Calculated properties

| formula | symmetry | method | volume per atom [Å³/atom] |
|---|---|---|---|
| MgPtAuZn | F-43m | r²SCAN | 15.5 |
| SrCaLa2S4 | P2/m, no. 10 | r2SCAN+rVV10 | 25.0 |